Computed values

| Formula | Symmetry | Functional | vdW-corrected r2SCAN Reuss bound on the bulk modulus at T = 300 K [GPa] |
|---|---|---|---|
| LiAgTe | P4/nmm | r2SCAN+rVV10, Reuss's bound at 300 K | 33.1 |
| KLiTe | P4/nmm | r2SCAN+rVV10, Reuss's bound at 300 K | 20 |